a-InGaZnO₄ (cooling rate 3 K/ps), O atom (bonded to 1 Ga and 3 Zn; to 2 Ga and 2 Zn without the defect; 2.49 Å from the defect) at an O vacancy with one H 3.4 Å away (charge -1; as H on metal; the missing O was bonded to 2 Ga and 2 Zn; the metals nearest to the vacant site are Zn at 1.3 Å, Zn at 1.6 Å, Ga at 2.3 Å, In at 2.8 Å and Ga at 3.2 Å) by LAK on r2SCAN geometries (remark: such values missed their lab check; a learned potential made the glass; it may ionize in a larger cell; metals trap two of the electrons, and in HSE06 such forms are almost never as stable as charge +1) -> C_Q(¹⁷O) 3.22 MHz
elemental silver (No. 225), free-standing (111) nanofilm (thickness 0.71 nm), 3 atomic layers, with 6.9 Cl atoms/nm² adsorbed in an ordered layer on the top face by RPBE on rescaled r2SCAN geometries (remark: this method missed its lab check on elements' work functions) -> WF (avg. of top and bottom faces) 5.16 eV
zircon-type ZrSiO₄, W_Si center by HSE06 (remark: a further charge may be stable; the carriers may be the host's own; a charge may not be stable) -> q_min (lowest stable charge state) -4 e
indium(III) phosphide (No. 216), magnesium on the indium sublattice at the In-core 90° Shockley partial dislocation, Burgers vector 1/6⟨112⟩, line along ⟨110⟩, glide plane (111), core structure: glide set, with the double-period reconstruction, one defect per 16.7 Å of line by r²SCAN (remark: this method missed its lab check in Si; includes the potential of a charged line, which depends on the cell) -> binding energy to the dislocation (positive = attractive) at a Fermi level 0.54 eV above the VBM 0.57 eV, binding energy to the dislocation (positive = attractive) at a Fermi level 1.03 eV above the VBM 0.00 eV
Ir(111) with fcc-site O at one-quarter-monolayer coverage in a (2×2) arrangement, band of the rock of CH3 bonded to C (mixed with the C-C stretch of CH3 bonded to C; one mode per cell) at the reacting site after the step Ru(EtCp)2 → C14H17Ru* + H* (Ru(EtCp)2 dissociates at a C-H bond of an ethyl's CH3), 1.0 nm² cell by rev-vdW-DF2 (remark: such values missed their lab check in r2SCAN+rVV10; the product may have lower forms) -> harmonic vibrational frequency 1052 cm⁻¹
gallium(III) nitride, Zn_Ga–In_Ga, charge 0, spin 1/2, about Cs symmetry, nucleus: In with 4 N at 2.10 to 2.12 Å, part of the defect, 5.0 Å from the atom with the most spin by PBEsol on HSE06 geometries (remark: the isotropic part lacks core polarization) -> A_iso(¹¹⁵In) -49.6 MHz, anisotropic ¹¹⁵In hyperfine interaction constant b (A∥ = a + 2b) 6.72 MHz
ordered GeSe₀.₂₅S₀.₇₅ (No. 2), Crᵢ center, an ordered alloy by r2SCAN+rVV10 -> Bader charge on Cr for defect charge state q = +3 1.14 e, Bader charge on Cr for defect charge state q = +2 1.13 e, Bader charge on Cr for defect charge state q = +1 0.91 e, Bader charge on Cr for defect charge state q = 0 0.94 e, Bader charge on Cr for defect charge state q = -1 0.97 e
perovskite cell of 8 SrTiO₃ units with 4 of its strontium atoms replaced by barium, one quasi-random cell, (110) film at 0% biaxial strain, space group Cc, pseudocubic axes a ≤ b, single domain at 0 K and fixed strain by r2SCAN+rVV10 with PBEsol's Born charges and ε∞ (remark: this method missed its lab check; functionals disagree over twofold along one direction; for one orientation of the dopants; the cell is polar, so this may be a frozen ferroelectric's response; omits the quantum motion that keeps real SrTiO3 non-polar) -> mean static relative permittivity 105, static dielectric constant perpendicular to the film 81.5, total (electronic + ionic) dielectric constant along a 104, static permittivity ε_b 104, c-axis static κ 106
N in a subsurface interstitial site of stepped Ru(101̄5), the most weakly bound atom of an adsorbed layer of 9.9 N atoms/nm² (10 per cell), with the others left on the surface, most stable site up to 2.15 Å deep by rev-vdW-DF2 -> wavenumber ν̃ of the lowest of three localised nitrogen vibrations in a static lattice 552 cm⁻¹, second lowest of the three N normal-mode frequencies in a rigid host 589 cm⁻¹, frequency ν of the stiffest of the three localized N modes with the host held fixed 745 cm⁻¹
oxygen interstitial (O_i) in a-In-Ga-Zn-O with In:Ga:Zn = 2:1:2, at a site where it rests at charge 0 as a peroxide ion, with O bonded to Ga at 2.12 Å, In at 2.23 Å, and O bonded to Ga at 1.94 Å, Zn at 1.97 Å, Fermi level at the conduction band minimum, against ½O2 by HSE06 (remark: a learned potential made the glass; not checked against measurements, and a related check on crystals missed; one site in one model) -> energy required to form the defect in charge state -2 -0.87 eV
gas-phase dissociative electron attachment e⁻ + Y(NHMe)3 → Y(NHMe)2 + NHMe⁻ by B2GP-PLYP-D3(BJ)//ωB97X-D3(BJ) (remark: not checked against measurements) -> 0 K thermochemical threshold energy 3.42 eV
near-interface O vacancy in GeO₂/Ge(001), 1.9 Å into the amorphous GeO2 from interface 1, total charge 0, reaction: Ge-Ge + HF → Ge-F + H-Ge by HSE06 + transition-state theory with a kT/h prefactor (remark: one path at one site in one model; not checked against measurements) -> decadic logarithm of the forward rate constant in 1/s, corrected for zero-point energy, at 125 °C -8.8, decadic logarithm of the forward rate constant in 1/s, corrected for zero-point energy, at 400 °C 0.3
the reaction CCHCHCHCC* → CCHCHCHC* + C* on Rh(100) by harmonic transition-state theory on RPBE//rev-vdW-DF2 -> log10 of the forward rate coefficient in s⁻¹ at 200 °C 2.3, log10 of the forward rate coefficient in s⁻¹ at 300 °C 4.2, log10 of the forward rate coefficient in s⁻¹ at 400 °C 5.5, log10 of the reverse rate constant in s⁻¹ at 300 °C, per site at unit coverages 0.8
In-Ga-Zn oxide (amorphous, 1:3:2 metal atomic ratio), O atom (bonded to 1 Ga and 2 Zn; to 1 Ga and 3 Zn without the defect; 2.84 Å from the defect) at an O vacancy holding one H (charge +1; as H on metal; the missing O was bonded to 1 Ga and 3 Zn; nearest metals Zn at 1.9 Å, Zn at 1.9 Å, Ga at 2.4 Å, Zn at 3.0 Å and Ga at 3.4 Å) by LAK on r2SCAN geometries (remark: such values missed their lab check; a learned potential made the glass) -> C_Q(¹⁷O) 4.91 MHz
single Mn adatom at a type-A step edge (square microfacet) of Zn(0001) by transition-state theory on r2SCAN+rVV10 (remark: this method missed its lab check on barriers; the adatom is metastable, as it's lower once it enters or rearranges the surface) -> hopping rate per path along the step edge, at its foot, at 25 °C 2.8e+10 s⁻¹, hopping rate per path along the step edge, at its foot, at 100 °C 7.1e+10 s⁻¹
h-boron nitride, Si_B center, at the measured lattice, charge 0, spin 1/2, about C3v symmetry, nucleus: N with 3 B at 1.45 Å, 3.8 Å from the atom with the most spin, mean of 6 alike by r2SCAN on HSE06 geometries (remark: in a test radical the isotropic part was over 25% off the all-electron value) -> ¹⁴N Fermi contact hyperfine constant 0.75 MHz, ¹⁴N anisotropic hyperfine constant b (A∥ = a + 2b) 0.18 MHz
iridium monosilicide (No. 62), F at a vacancy trap on the Si sublattice, F next to 4 Ir, including the vacancy's formation, F taken from F2 gas, removed Si referred to the pure element by r²SCAN (remark: not checked against measurements) -> energy of solution ΔE_sol (ZPE not included) 1.78 eV, solution energy E_sol including zero-point energy 1.78 eV
TiSi₂(001) (Strukturbericht C54, clean surface), intact adsorbed H2Se, coverage 0.64 per nm² by r2SCAN on r2SCAN+rVV10 geometries (remark: the thin slab distorts; the surface is metastable, as it has a lower form; at best metastable, as a reacted form is lower) -> post-adsorption work function φ 3.51 eV
second transition state in the aqueous cleavage of the Si-O bond of Si(OH)3-OGe(OH)3 (a cluster model of SiGe's oxide) by HO2⁻ (keeping its O-O bond), 3 further explicit waters, etchant at 1 mol/L, associative path; at this point: Si-O breaks by B3LYP-D4/C-PCM -> length of the Si–O bond to the leaving group 2.312 Å, magnitude of the unstable-mode frequency 181 cm⁻¹
surface-hydroxylated α-Al₂O₃(11̄02) with both non-bridging (4.1 nm⁻²) and bridging (4.1 nm⁻²) OH, band of the umbrella of CH3 bonded to Si (3 modes per cell) at the reacting site after the step O-H* + SiMe3(NMe2) → O-SiMe3* + HNMe2, 1.2 nm² cell by r2SCAN+rVV10 (remark: not checked against measurements; the product may have lower forms) -> integrated IR absorption intensity per cell, polarised along the surface normal 19 km/mol
α-cristobalite SiO₂(101) surface with 4.9 single silanol groups per nm², band of the O-H stretch of weakly hydrogen-bonded OH bonded to Si (one mode per cell) at the reacting site before the step O-MoOCl3* + H2S → O-MoOCl2(SH)* + HCl (earlier: MoOCl4 binds at O-H and loses Cl as HCl), 1.6 nm² cell by rev-vdW-DF2 (remark: such values missed their lab check in r2SCAN+rVV10) -> harmonic vibrational frequency 3670 cm⁻¹
2H-tungsten diselenide, Re_W center, net spin 0 μB at charge +1 and 1 μB at charge 0 by r²SCAN (remark: such values missed their lab check) -> structural relaxation energy of the q = +1 state from the atomic positions of the q = 0 state 0.21 eV, Huang–Rhys factor on the q = +1 potential energy surface, starting from the q = 0 structure 14, effective mode energy in charge state +1, one-dimensional +1/0 configuration coordinate 15 meV, effective mode energy in charge state 0, one-dimensional +1/0 configuration coordinate 12 meV, 0 K emission peak width (FWHM) for capture of a VBM hole by the 0 charge state 0.14 eV
beta-gallia (No. 12), Fe_Ga–Cl_O, charge +1, spin 5/2, on the O site with 3 Ga at a mean 1.91 Å and the Ga site with 6 O at a mean 2.00 Å, about C1 symmetry, nucleus: Ga with 4 O at 1.83 to 1.86 Å, 3.38 Å from the atom with the most spin by PBEsol on HSE06 geometries -> ⁶⁹Ga quadrupolar coupling constant C_Q -14.7 MHz, atomic spin population (Voronoi partitioning) 0.010 electrons
single Cr atom adsorbed on Au(100) by RPBE (remark: the same calculation in r2SCAN+rVV10 missed its lab check on barriers) -> E_a for hopping along the fast-diffusion direction 0.659 eV, E_a for exchange with a surface atom 0.152 eV
Si(100)-(2×1), with one Br on each dimer atom, one impact of a neutral 50 eV Ar atom, incident along the normal, aimed at a point 0.1 Å from the highest Si atom, on a line that passes 0.77 Å from Br 2.1 Å above the top and 0.10 Å from Si at the top, slab at 0 K, depths below the host's highest atom, negative above it by r2SCAN molecular dynamics (remark: one trajectory, not a mean) -> projectile kinetic energy at 24.8 fs 17.90 eV, projectile kinetic energy at 31.5 fs 19.41 eV, projectile kinetic energy at 56.5 fs 4.94 eV, projectile kinetic energy at 83.8 fs 4.25 eV, projectile kinetic energy at 118.8 fs 3.37 eV, projectile kinetic energy at 148.8 fs 3.71 eV
TiN(111), with a full layer of NH in the places of the next N, surface N atom (bonded to 2 H and 3 Ti; donating 2 H bonds to N; 0.2 Å above the adsorbate-free surface's top heavy atom) beside adsorbed atomic H, coverage 1.08 per nm² by r2SCAN on r2SCAN+rVV10 geometries (remark: an idealized termination) -> ground-state q_Bader(N) -1.47 e
2H-tungsten disulphide, Hᵢ–Cl_S, 2H polytype, at the measured lattice, charge 0, Cs symmetry, local vibrational mode: the 4th highest of 6, mostly of atoms other than the defect's H, in a phonon gap by r²SCAN -> fraction of the mode's kinetic energy on a Cl atom 1.85 Å from the defect's H atom 0.80, fraction of the mode's kinetic energy on a W atom 1.62 Å from the defect's H atom 0.06
amorphous In-Zn-O with In:Zn = 5:1, O atom (neighbours Zn at 2.00 Å (which has 5 O), Zn at 2.02 Å (4 O), Zn at 2.16 Å (5 O), In at 2.18 Å (5 O); 2.75 Å from the defect) at an O vacancy (charge 0; the missing O was bonded to 3 In; nearest metals In at 1.8 Å, In at 1.9 Å, In at 2.2 Å, Zn at 3.4 Å and Zn at 3.5 Å) by r2SCAN with half a core hole (remark: such values missed their lab check; a learned potential made the glass; it may ionize in a larger cell; includes a lasting rearrangement of the glass) -> chemical shift of the O K absorption edge onset vs. the same atom with the defect absent -0.81 eV, O K-edge XAS centroid shift vs. the same atom in the defect-free structure -0.07 eV
excess hydrogen atom in a-Ru₃₇Ta₃₇N₂₆, mean over cells, most stable site half filled in equilibrium with ideal H2 gas by PBEsol on rescaled r2SCAN geometries (remark: not checked against measurements; a learned potential made the glass) -> log₁₀(p/bar) of the gas at 25 °C -7.5, log₁₀(p/bar) of the gas at 100 °C -4.7, log₁₀(p/bar) of the gas at 400 °C 0.5
amorphous Ga-Zn-O with Ga:Zn = 1:1, O atom (bonded to 2 Ga and 1 Zn; 3.75 Å from the defect) at an O vacancy holding one H (charge +1; as H on metal; the missing O was bonded to 2 Ga and 1 Zn; nearest metals Ga at 1.8 Å, Ga at 1.9 Å, Zn at 2.6 Å, Zn at 2.9 Å and Ga at 3.3 Å) by r²SCAN (remark: such values missed their lab check; a learned potential made the glass) -> C_Q(¹⁷O) 5.61 MHz, η (EFG) 0.80
adlayer of NO on the Al-terminated (100) surface of NiAl, 1.0 nm² cell by r2SCAN+rVV10//rev-vdW-DF2 (remark: not checked against measurements; at best metastable in rev-vdW-DF2; may be too high, as it was run without spin) -> ΔE_ads per adsorbate (mean, 4.0 nm^-2, negative = exothermic) -3.99 eV, ΔE_ads per adsorbate (mean, 8.0 nm^-2, negative = exothermic) -4.00 eV
hafnium monocarbide (111) surface (No. 225), 16.1 Å slab, with a stepped cut in a cell of 6.56 × 6.56 Å at 60° by r²SCAN (remark: r2SCAN probably overstates the clean faces' magnetism; may depend on the slab's thickness) -> work function φ (the lower of its 2 distinct values) 4.72 eV, work function φ (the higher of its 2 distinct values) 4.90 eV